At the r²SCAN level, CaTa₂N₄ [No. 63] shows an effective electron mass in the a direction of 0.36 m_e, an effective mass of electrons along the crystallographic c axis of 0.90 m_e and an electron effective mass along b of 1.0 m_e.
According to r²SCAN, La₂YRh₉ [No. 166] has an interband contribution to ε2 at 3 eV of 17 and an interband contribution to ε2 at 5 eV of 8.0.
At the r²SCAN level, LaNi₂Al₉ [No. 141] shows a Ni NQCC (absolute value) of 2.65 MHz and a max. NQR freq. (Ni) of 1.34 MHz.
At the r2SCAN+rVV10 level, MnTeS [P2/m] shows an EFG Vzz (Te) of -18.8 ×10²¹ V/m², a η of the EFG at Te of 0.87, an EFG Vzz (S) of -2.49 ×10²¹ V/m², a η of the EFG at S of 0.57, a S NQCC (absolute value) of 4.18 MHz and a max. NQR freq. (S) of 2.20 MHz.
At the r²SCAN level, SrRh₂Zn [No. 166] shows an EFG Vzz (Sr) of -9.86 ×10²¹ V/m², a η of the EFG at Sr of 0.00, a Sr NQCC (absolute value) of 72.7 MHz, a max. NQR freq. (Sr) of 12.1 MHz, an EFG Vzz (Rh) of -1.22 ×10²¹ V/m² and a η of the EFG at Rh of 0.00.
At the r²SCAN level, Ag2AuZn6 [C2/m] shows a hyperbolic bandwidth of 0.00 eV and a mean interband ε″ (800–2500 nm) of 30.
According to HSE06, NiVSbO₆ [No. 163] has a size of the largest magnetic moment inside any nickel atomic sphere of 1.75 μ_B.
At the HSE06 level, Ba2B2O5 [P-1] shows a calculated band-gap energy of 5.63 eV.
According to r2SCAN+rVV10, Ba₂YGeS₅ [No. 36] has an avg. Bader vol. (Ba) of 26.2 Å³, an avg. Bader vol. (Y) of 15.0 Å³, an avg. Bader vol. (Ge) of 15.5 Å³ and an avg. Bader vol. (S) of 30.9 Å³.
At the r²SCAN level, Ir₂Al₈Ge [No. 12] shows an Ir 5d orbital occupancy per atom of 8.1, an occupied Ir 5d band centre relative to EF of -3.70 eV, an Al 3p orbital occupancy per atom of 2.1, an occupied Al 3p band centre relative to EF of -4.52 eV, a Ge 4s orbital occupancy per atom of 1.3 and an occupied Ge 4s band centre relative to EF of -8.53 eV.
At the r²SCAN level, VCoAl [Cmcm] shows a relative change in magnetic moment per unit volumetric strain, (dM/M)/(dV/V) of 8.19 and an inverse volume compressibility of 174 GPa.
At the r²SCAN level, BaRh₂In₂ [No. 12] shows an EFG Vzz (Ba) of -10.8 ×10²¹ V/m², a η of the EFG at Ba of 0.50, a Ba NQCC (absolute value) of 61.4 MHz, a max. NQR freq. (Ba) of 31.9 MHz, an EFG Vzz (Rh) of -3.70 ×10²¹ V/m² and a η of the EFG at Rh of 0.72.
At the r2SCAN+rVV10 level, La6AuSe5 [C2/m] shows a La 5d orbital occupancy per atom of 2.2, an occupied La 5d band centre relative to EF of -2.87 eV, a La 4f orbital occupancy per atom of 0.2, an occupied La 4f band centre relative to EF of -2.62 eV, an Au 5d orbital occupancy per atom of 9.5 and an occupied Au 5d band centre relative to EF of -5.17 eV.
At the r²SCAN level, Sc₅Pd₄Al [No. 123] shows a bulk elastic modulus of 109 GPa.
According to r²SCAN, Nb6C2N [P-3m1] has an EFG Vzz (C) of 0.22 ×10²¹ V/m² and a η of the EFG at C of 0.02.
According to r2SCAN+rVV10, FrTl₂NbS₄ [No. 121] has an EFG Vzz (Fr) of -21.6 ×10²¹ V/m², a η of the EFG at Fr of 0.00, an EFG Vzz (Tl) of -15.8 ×10²¹ V/m², a η of the EFG at Tl of 0.06, an EFG Vzz (Nb) of 3.59 ×10²¹ V/m² and a η of the EFG at Nb of 0.00.
According to r2SCAN+U, Sr₃Ca₅Mn₅Ti₃O₂₄ [No. 1] has a width of the fully spin-polarized energy window below the VBM of 0.04 eV and a conduction band edge splitting ΔEc between spin channels of 0.00 eV.
According to r²SCAN, Fe₂IrPt₅ [No. 55] has an enthalpy of formation of -0.26 eV per atom.
According to r2SCAN shifted to the HSE06 gap, GdH₃ [No. 165] has a refractive index extrapolated to infinite wavelength of 2.59, a high-frequency dielectric constant of 6.72, an index of refraction at 589 nm of 3.01, a long-wavelength Δn of 0.082, a refractive-index anisotropy at 589 nm of 0.099 and a direct absorption onset at α = 1 μm⁻¹ of 2.13 eV.
At the r²SCAN level, CaAg₄In₈ [No. 139] shows an interband contribution to ε2 at 3 eV of 8.9 and an interband contribution to ε2 at 5 eV of 2.4.
At the HSE06 level, NiTi2S4 [C2/m] shows a hole effective mass along the heaviest direction of 1.2 m_e, a valence band DOS mass of 0.95 m_e and a hole effective density of states (Nv) at room temperature of 2.3e+19 cm^-3.
According to r²SCAN, NaYGe₂O₆ [No. 15] has a cell volume per atom of 13.6 Å^3/atom.
According to r²SCAN, VCo₃Pt₁₂ [No. 123] has a V local moment of 1.38 μ_B.
At the r²SCAN level, LaYMgZn [No. 99] shows a Zn 3d orbital occupancy per atom of 9.9 and an occupied Zn 3d band centre relative to EF of -7.12 eV.
According to r²SCAN, Y2NbCo2 [Immm] has a relative change in magnetic moment per unit volumetric strain, (dM/M)/(dV/V) of 5.51 and an inverse volume compressibility of 92.2 GPa.
At the r²SCAN level, OsB2 [P63/mmc] shows a λ at the reflectance dip of 660 nm and a reflectance at the dip of 41 %.
At the r²SCAN level, Ba₃Ce₂UN₆ [No. 12] shows a DOS at EF with SOC of 0.46 per eV per atom.
At the r²SCAN level, TaMnCo [No. 74] shows a mean Bader charge on tantalum atoms of 0.83 e, a mean Bader charge on manganese atoms of -0.13 e and a mean Bader charge on cobalt atoms of -0.71 e.
At the r²SCAN level, EuPb₃ [No. 221] shows a volume-normalised absorption cross-section of a small spherical particle in water over 400–700 nm of 12 μm²/μm³ and a volume-normalised absorption cross-section of a small spherical particle in water over 700–1350 nm of 2.0 μm²/μm³.
At the r²SCAN level, Hf₈CN₄ [No. 166] shows a cell volume per atom of 14.4 Å^3/atom.
According to HSE06, LaAuSn [No. 186] has a calculated band-gap energy of 0.00 eV.
At the r²SCAN level, GdCuS₂ [No. 14] shows a shear modulus of elasticity of 44.4 GPa, an E-modulus of 113 GPa, a Poisson's ratio (μ) of 0.28, a crystal density of 6.24 g/cm3, an inverse volume compressibility of 83.7 GPa and a universal elastic anisotropy index of 0.28.